Computed values

With MS-B86bl, we obtain for trigonal Nb2Ti3V4 (P-3m1, #164) (biaxially strained by +1% in the (0001) plane) a density of states within about 0.2 eV of the Fermi energy of 1.171 states/eV per atom.
With HSEsol, we obtain for B2 RuGa (Pm-3m, #221) (+1.5% (001) biaxial strain, out-of-plane dimension fixed) a density of states within about 0.2 eV of the Fermi energy of 0.548 states/eV per atom and a mean Fermi velocity ⟨v_F⟩ of 8.197 10⁵ m/s.
Calculations on trigonal tin ditelluride (SnTe2) (P-3m1, #164) with r2SCAN yield a density of states within about 0.2 eV of the Fermi energy of 0.508 states/eV per atom and a mean Fermi velocity ⟨v_F⟩ of 8.199 10⁵ m/s.
Calculations on NbW7 (P4/mmm) (at 12 GPa) with r2SCAN+SOC yield a density of states within about 0.2 eV of the Fermi energy of 0.336 states/eV per atom.
With HSE12s+SOC, we obtain for tetragonal La2Ru2GaSi (P4mm, #99) a density of states within about 0.2 eV of the Fermi energy of 0.728 states/eV per atom.
Calculations on orthorhombic MgCdSTe (Amm2, #38) with rVV10+SOC yield a density of states within about 0.2 eV of the Fermi energy of 0.150 states/eV per atom.
With optB88-vdW, we obtain for NiAs-type niobium monosulfide (uniaxial strain ∥ [11-20]: -2.25%, transverse dimensions constant) a density of states within about 0.2 eV of the Fermi energy of 0.685 states/eV per atom, a mean Fermi velocity ⟨v_F⟩ of 5.070 10⁵ m/s, an elastic strain energy of 6.181 meV atom⁻¹ and a uniaxial stress (tension positive) of -5.984 GPa.
With r2SCAN, we obtain for orthorhombic Ni3AgCuGa3 (Pmm2, #25) (under 8 GPa) a density of states within about 0.2 eV of the Fermi energy of 0.443 states/eV per atom.